We ran HSE06 + spin-orbit coupling on free carriers (electrons) in PdSb2F12 [P-1] (remark: The electrons are so heavy that they may hop rather than move in bands, which the calculation assumes) and found that its absolute Seebeck coefficient S(T = 900 K) at doping level N = 1e+18 cm⁻³ is -792 μV/K, its absolute Seebeck coefficient S(T = 900 K) at doping level N = 1e+19 cm⁻³ is -593 μV/K, its absolute Seebeck coefficient S(T = 900 K) at doping level N = 1e+20 cm⁻³ is -394 μV/K and its absolute Seebeck coefficient S(T = 900 K) at doping level N = 1e+21 cm⁻³ is -189 μV/K.
We ran r²SCAN + spin-orbit coupling on p-type carriers in HgAu2F8 (mercury gold fluoride) [P4/mcc] and found that its absolute Seebeck coefficient S(T = 900 K) at doping level N = 1e+18 cm⁻³ is 850 μV/K, its absolute Seebeck coefficient S(T = 900 K) at doping level N = 1e+19 cm⁻³ is 652 μV/K, its absolute Seebeck coefficient S(T = 900 K) at doping level N = 1e+20 cm⁻³ is 453 μV/K and its absolute Seebeck coefficient S(T = 900 K) at doping level N = 1e+21 cm⁻³ is 256 μV/K.
When holes in AgGa5Se4S4 [P-42m] is calculated with r²SCAN + spin-orbit coupling (remark: The undoped crystal's own electrons and holes change the coefficient by 10 μV/K or more up to 10¹⁸ per cm³ at 900 K, and the second set's often at heavier doping and lower temperature too. Those values hang on the gap, and on giving electrons and holes the same relaxation time. r2SCAN usually makes a gap too narrow. HSE06 gives these bands a gap of 1.49 eV), the absolute Seebeck coefficient S(T = 900 K) at doping level N = 1e+18 cm⁻³ is 507 μV/K, the absolute Seebeck coefficient S(T = 900 K) at doping level N = 1e+19 cm⁻³ is 522 μV/K, the absolute Seebeck coefficient S(T = 900 K) at doping level N = 1e+20 cm⁻³ is 326 μV/K and the absolute Seebeck coefficient S(T = 900 K) at doping level N = 1e+21 cm⁻³ is 133 μV/K.
When p-type carriers in La6WO12 (lanthanum tungsten oxide) [R-3] is calculated with r²SCAN + spin-orbit coupling (remark: The holes are so heavy that they may hop rather than move in bands, which the calculation assumes), the absolute Seebeck coefficient S(T = 900 K) at doping level N = 1e+18 cm⁻³ is 853 μV/K, the absolute Seebeck coefficient S(T = 900 K) at doping level N = 1e+19 cm⁻³ is 654 μV/K, the absolute Seebeck coefficient S(T = 900 K) at doping level N = 1e+20 cm⁻³ is 456 μV/K and the absolute Seebeck coefficient S(T = 900 K) at doping level N = 1e+21 cm⁻³ is 256 μV/K.